Compound; Symmetry; Case; Functional; Remark; E_ads(Cl) − E_ads(OH) (RPBE) [eV]
Mg3BeGa5; P321; slab: large; RPBE; −0.51 eV on another face; -0.21